Relaxed structures from a DFT study of SiH3SiH2 adsorbed on Si-terminated IrSi(011) (axes b < a < c) precovered with 8.9 Cl per nm²

They can include metastable forms and reference structures, such as a clean host or a free molecule. Learned potentials proposed many of the starting structures, and made any amorphous part.

A slab (Cl14H5Ir48Si50), relaxed in rev-vdW-DF2 with the first 48 atoms held:
117
Lattice="13.176 0 0 -5.5698 11.9409 0 0 0 25" pbc="T T F"
Si 6.923 2.416 6
Si -0.296 2.818 6
Si 2.237 5.401 6
Si 8.194 5.803 6
Si -2.449 8.386 6
Si 3.507 8.788 6
Si 6.04 11.371 6
Si -1.179 11.774 6
Ir 0.398 0.6 6.788
Ir 4.62 2.107 6.788
Ir 8.888 3.585 6.788
Ir -0.066 5.092 6.788
Ir 4.201 6.571 6.788
Ir 8.423 8.078 6.788
Ir -0.485 9.556 6.788
Ir 3.737 11.063 6.788
Ir 6.696 0.194 7.05
Ir 10.963 1.672 7.05
Ir 2.009 3.179 7.05
Ir 6.277 4.657 7.05
Ir -2.677 6.164 7.05
Ir 1.59 7.643 7.05
Ir 5.812 9.15 7.05
Ir -3.096 10.628 7.05
Si 2.703 0.961 7.837
Si 8.66 1.364 7.837
Si 11.193 3.947 7.837
Si 3.973 4.349 7.837
Si 6.506 6.932 7.837
Si -0.713 7.334 7.837
Si 1.82 9.917 7.837
Si 7.777 10.319 7.837
Si 12.434 0.724 8.916
Si 5.215 1.126 8.916
Si 7.747 3.709 8.916
Si 0.528 4.111 8.916
Si 3.061 6.694 8.916
Si 9.018 7.096 8.916
Si -1.625 9.68 8.916
Si 4.331 10.082 8.916
Ir 10.131 0.415 9.704
Ir 1.222 1.894 9.704
Ir 5.444 3.401 9.704
Ir 9.712 4.879 9.704
Ir 0.758 6.386 9.704
Ir 5.025 7.864 9.704
Ir -3.929 9.371 9.704
Ir 0.339 10.849 9.704
Ir 7.521 1.497 9.941
Ir 7.126 5.972 9.9
Ir 3.306 -0.001 9.954
Ir -1.362 2.997 9.999
Ir 2.843 4.496 10.005
Ir -1.843 7.494 9.995
Ir 2.442 8.954 9.968
Ir 6.652 10.471 9.982
Si 9.515 2.643 10.741
Si 4.866 5.625 10.713
Si 7.313 8.242 10.747
Si 0.161 8.637 10.731
Si 2.627 11.248 10.709
Si 3.532 2.271 10.812
Si -1.199 5.288 10.757
Si -4.521 11.605 10.761
Si 0.158 2.063 11.838
Si 1.353 5.433 11.828
Si 3.926 8.01 11.821
Si -3.341 8.457 11.831
Si -0.79 11.053 11.837
Si 5.19 11.425 11.816
Si 6.038 2.448 11.854
Si 8.572 5.022 11.858
Ir 6.259 4.754 12.492
Ir 11.007 1.749 12.594
Ir -2.652 6.22 12.584
Ir 1.605 7.721 12.556
Ir 5.86 9.206 12.579
Ir -3.063 10.723 12.614
Ir 6.741 0.218 12.652
Ir 8.334 2.789 12.724
Ir 2.083 3.24 12.662
Ir 3.653 5.789 12.745
Ir -1.041 8.763 12.742
Ir 3.258 10.261 12.744
Ir -0.566 4.286 12.791
Ir 7.935 7.294 12.806
Ir 7.497 11.768 12.799
Ir 4.17 1.329 12.997
Si 8.991 0.597 13.597
Si 10.312 3.892 13.633
Si -0.435 6.59 13.635
Si 0.989 9.903 13.604
Si 1.885 0.934 13.727
Si 4.397 3.664 13.697
Si 5.724 6.817 13.653
Si 8.065 9.574 13.668
H 4.124 0.726 14.557
Cl 11.848 0.808 14.696
Cl 0.823 3.666 14.73
Cl 9.31 6.585 14.706
Cl 2.485 6.767 14.659
Cl 4.629 9.562 14.681
Cl -2.156 9.767 14.708
Si 5.961 1.058 14.752
H 6.544 2.441 14.915
Cl 8.872 0.625 15.687
Cl 10.343 3.783 15.703
Cl -0.548 6.62 15.702
Cl 5.785 6.77 15.717
Cl 7.966 9.586 15.733
Cl 1.099 9.715 15.674
Cl 1.799 0.84 15.807
Cl 4.22 3.781 15.768
Si 5.496 0.392 16.997
H -1.112 11.272 17.076
H 4.973 1.645 17.617
H 1.177 11.934 17.697

A slab (Cl14H5Ir48Si50), relaxed in rev-vdW-DF2 with the first 48 atoms held:
117
Lattice="13.176 0 0 -5.5698 11.9409 0 0 0 25" pbc="T T F"
Si 6.923 2.416 6
Si -0.296 2.818 6
Si 2.237 5.401 6
Si 8.194 5.803 6
Si -2.449 8.386 6
Si 3.507 8.788 6
Si 6.04 11.371 6
Si -1.179 11.774 6
Ir 0.398 0.6 6.788
Ir 4.62 2.107 6.788
Ir 8.888 3.585 6.788
Ir -0.066 5.092 6.788
Ir 4.201 6.571 6.788
Ir 8.423 8.078 6.788
Ir -0.485 9.556 6.788
Ir 3.737 11.063 6.788
Ir 6.696 0.194 7.05
Ir 10.963 1.672 7.05
Ir 2.009 3.179 7.05
Ir 6.277 4.657 7.05
Ir -2.677 6.164 7.05
Ir 1.59 7.643 7.05
Ir 5.812 9.15 7.05
Ir -3.096 10.628 7.05
Si 2.703 0.961 7.837
Si 8.66 1.364 7.837
Si 11.193 3.947 7.837
Si 3.973 4.349 7.837
Si 6.506 6.932 7.837
Si -0.713 7.334 7.837
Si 1.82 9.917 7.837
Si 7.777 10.319 7.837
Si 12.434 0.724 8.916
Si 5.215 1.126 8.916
Si 7.747 3.709 8.916
Si 0.528 4.111 8.916
Si 3.061 6.694 8.916
Si 9.018 7.096 8.916
Si -1.625 9.68 8.916
Si 4.331 10.082 8.916
Ir 10.131 0.415 9.704
Ir 1.222 1.894 9.704
Ir 5.444 3.401 9.704
Ir 9.712 4.879 9.704
Ir 0.758 6.386 9.704
Ir 5.025 7.864 9.704
Ir -3.929 9.371 9.704
Ir 0.339 10.849 9.704
Ir 3.312 -0.001 9.947
Ir -1.361 2.991 9.897
Ir 6.64 10.46 9.942
Ir 7.526 1.522 10.029
Ir 2.842 4.482 9.972
Ir 7.12 5.971 9.962
Ir -1.837 7.485 10.002
Ir 2.438 8.955 9.976
Si 9.555 2.645 10.715
Si 4.835 5.629 10.739
Si 7.309 8.262 10.735
Si 0.162 8.637 10.738
Si 2.618 11.257 10.725
Si -4.534 11.606 10.735
Si 3.514 2.262 10.821
Si -1.177 5.255 10.755
Si 8.603 5.021 11.816
Si 1.372 5.454 11.817
Si 3.915 8.031 11.816
Si -3.312 8.444 11.821
Si -0.752 11.068 11.845
Si 0.113 2.072 11.86
Si 6.001 2.414 11.864
Si 5.183 11.466 11.859
Ir 10.968 1.818 12.496
Ir 5.87 9.23 12.542
Ir 2.064 3.262 12.63
Ir 6.293 4.729 12.573
Ir -2.651 6.208 12.604
Ir 1.623 7.724 12.561
Ir -3.061 10.723 12.576
Ir 8.304 2.774 12.735
Ir 3.253 10.271 12.741
Ir 7.466 11.777 12.715
Ir 6.714 0.216 12.801
Ir -0.54 4.328 12.815
Ir 3.691 5.812 12.789
Ir 7.941 7.295 12.779
Ir -1.018 8.762 12.758
Ir 4.122 1.348 13.017
Si 9.086 0.632 13.632
Si 10.406 3.86 13.633
Si 5.706 6.901 13.637
Si 8.072 9.585 13.606
Si 1.791 0.927 13.684
Si 4.277 3.652 13.721
Si -0.42 6.6 13.662
Si 1.008 9.886 13.652
H 4.005 0.804 14.63
Cl 7.328 3.972 14.645
Cl 0.836 3.659 14.732
Cl 9.356 6.662 14.705
Cl 2.461 6.753 14.68
Cl 4.646 9.567 14.657
Cl -2.168 9.788 14.681
Si 5.726 0.728 14.912
H 6.267 2.018 15.399
Cl 9.231 0.594 15.703
Cl 10.454 3.795 15.699
Cl -0.556 6.642 15.728
Cl 5.801 6.814 15.705
Cl 1.227 9.605 15.711
Cl 7.92 9.644 15.666
Cl 1.611 0.809 15.757
Cl 4.149 3.786 15.79
Si -0.406 11.872 17.067
H -1.18 10.614 17.228
H 4.358 1.086 17.575
H 0.876 11.824 17.829

A slab (Cl14Ir48Si48), relaxed in rev-vdW-DF2 with the first 48 atoms held:
110
Lattice="13.176 0 0 -5.5698 11.9409 0 0 0 25" pbc="T T F"
Si 6.923 2.416 6
Si -0.296 2.818 6
Si 2.237 5.401 6
Si 8.194 5.803 6
Si -2.449 8.386 6
Si 3.507 8.788 6
Si 6.04 11.371 6
Si -1.179 11.774 6
Ir 0.398 0.6 6.788
Ir 4.62 2.107 6.788
Ir 8.888 3.585 6.788
Ir -0.066 5.092 6.788
Ir 4.201 6.571 6.788
Ir 8.423 8.078 6.788
Ir -0.485 9.556 6.788
Ir 3.737 11.063 6.788
Ir 6.696 0.194 7.05
Ir 10.963 1.672 7.05
Ir 2.009 3.179 7.05
Ir 6.277 4.657 7.05
Ir -2.677 6.164 7.05
Ir 1.59 7.643 7.05
Ir 5.812 9.15 7.05
Ir -3.096 10.628 7.05
Si 2.703 0.961 7.837
Si 8.66 1.364 7.837
Si 11.193 3.947 7.837
Si 3.973 4.349 7.837
Si 6.506 6.932 7.837
Si -0.713 7.334 7.837
Si 1.82 9.917 7.837
Si 7.777 10.319 7.837
Si 12.434 0.724 8.916
Si 5.215 1.126 8.916
Si 7.747 3.709 8.916
Si 0.528 4.111 8.916
Si 3.061 6.694 8.916
Si 9.018 7.096 8.916
Si -1.625 9.68 8.916
Si 4.331 10.082 8.916
Ir 10.131 0.415 9.704
Ir 1.222 1.894 9.704
Ir 5.444 3.401 9.704
Ir 9.712 4.879 9.704
Ir 0.758 6.386 9.704
Ir 5.025 7.864 9.704
Ir -3.929 9.371 9.704
Ir 0.339 10.849 9.704
Ir 7.524 1.513 9.881
Ir 7.119 5.962 9.882
Ir -2.266 11.932 9.948
Ir -1.366 2.997 9.981
Ir 2.838 4.506 9.989
Ir -1.837 7.491 9.996
Ir 2.447 8.959 9.992
Ir 6.65 10.462 9.965
Si 3.499 2.296 10.744
Si 9.514 2.648 10.744
Si 4.845 5.634 10.739
Si 2.63 11.256 10.713
Si -1.185 5.281 10.788
Si 7.314 8.229 10.773
Si 0.174 8.628 10.759
Si -4.548 11.619 10.765
Si 0.162 2.126 11.84
Si 1.393 5.505 11.847
Si 3.946 8.031 11.841
Si -3.313 8.461 11.829
Si 5.205 11.455 11.824
Si 6.103 2.498 11.899
Si 8.623 5.076 11.862
Si -0.754 11.059 11.859
Ir 6.822 0.269 12.448
Ir 6.317 4.812 12.482
Ir 11.026 1.78 12.59
Ir -2.617 6.265 12.622
Ir 1.643 7.76 12.639
Ir 5.881 9.251 12.574
Ir -3.051 10.741 12.563
Ir 4.167 1.324 12.717
Ir 8.382 2.845 12.746
Ir 2.108 3.3 12.657
Ir 3.741 5.828 12.849
Ir -1.006 8.802 12.774
Ir 3.272 10.294 12.79
Ir 7.536 11.828 12.84
Ir -0.532 4.362 12.853
Ir 7.959 7.355 12.866
Si 8.908 0.645 13.634
Si 1.943 0.973 13.65
Si 4.466 3.581 13.62
Si 0.982 10.03 13.623
Si 10.355 3.929 13.668
Si -0.39 6.642 13.698
Si 5.77 6.833 13.725
Si 8.074 9.626 13.7
Cl 11.822 0.822 14.714
Cl 9.331 6.607 14.745
Cl 2.506 6.781 14.732
Cl 4.629 9.57 14.689
Cl -2.232 9.759 14.68
Cl 0.881 3.65 14.754
Cl 8.716 0.788 15.683
Cl 2.161 0.859 15.704
Cl 4.771 3.388 15.653
Cl 10.404 3.815 15.734
Cl 0.907 10.12 15.683
Cl -0.517 6.701 15.761
Cl 5.826 6.76 15.788
Cl 7.939 9.671 15.765
